First-principles data

| formula | symmetry | theory | hole DOS effective mass (G0W0) [m_e] |
|---|---|---|---|
| HgCd2SeS2 | Cmc21 | G₀W₀@r2SCAN, with spin-orbit coupling where it matters, at 300 K | 1.03 |